Simulation summary

According to r²SCAN+rVV10, interstitial P in AsGeSe in #52 (remark: the guest may have taken a host atom's site) has a distance between P and its nearest neighbor As in the +1 charge state of 2.35 Å.